We ran r2SCAN on Rh2SnSb (Pmc21) and found that its volume is 19 Å³ per atom.